{"formula": "Ca2RhF8", "sg": "C2/m", "xc": "BEEF-vdW", "magnetization M [μB/atom]": 0.1}
{"formula": "NbTi3O8", "sg": "C2/m", "xc": "GFN1-xTB (tight binding)", "DOS near E_F (about ±0.4 eV) [states/eV per atom]": 0.588}
{"formula": "trigonal GaAlAsSb", "sg": "P3m1, #156", "case": "point defect Bi(Sb) (next to 4 Ga), 1 in 9", "xc": "AM05", "remark": "doubtful: it includes the strain energy of another functional's geometry", "energy of substitution [eV]": 0.5}
{"formula": "Ga4N2PAs", "sg": "Cm", "case": "(010) surface, 5.3 Å film", "xc": "HSE06 hybrid DFT", "calculated minimum vertical band gap [eV]": 1.858}
{"formula": "triclinic Cd2CoAs2O8", "sg": "P-1, #2", "xc": "r2SCAN meta-GGA", "magnetization M [μB/atom]": 0.2}
{"formula": "orthorhombic SbAsTe3", "sg": "Pnma, #62", "case": "point defect Cl(Te) (next to 1 As and 2 Sb), 1 in 24", "xc": "HSE06+D3(BJ)", "calculated widest gap in the density of states around E_F [eV]": 0.360, "calculated HOMO-LUMO gap [eV]": 0.000}
{"formula": "tetragonal HgCoC4N4S4", "sg": "I-4, #82", "case": "point defect B(C), 25% B", "xc": "AM05+U", "total spin magnetic moment of the cell [μB]": 4, "largest on-site spin moment [μB]": 2.905}
{"formula": "orthorhombic Ca2IrPt3Si4", "sg": "C222, #21", "case": "point defect Zr(Ca), 1 in 6", "xc": "r2SCAN meta-GGA", "DOS near E_F (about ±0.4 eV) [states/eV per atom]": 0.342}
{"formula": "tetragonal Ta4W5", "sg": "I4/mmm, #139", "xc": "vdW-DF-cx", "DOS near E_F (about ±0.4 eV) [states/eV per atom]": 0.670}
{"formula": "tetragonal V5RhPt4", "sg": "P4/mmm, #123", "xc": "vdW-DF-cx", "DOS near E_F (about ±0.4 eV) [states/eV per atom]": 0.879}
{"formula": "YRhCd4", "sg": "F-43m", "xc": "SOGGA", "formation energy per atom [eV/atom]": -0.2}
{"formula": "zinc blende ZnO", "case": "point defect As(O), 1 in 16", "xc": "MACE-MPA-0+D3(BJ) (machine-learned potential)", "energy of substitution [eV]": 4.6}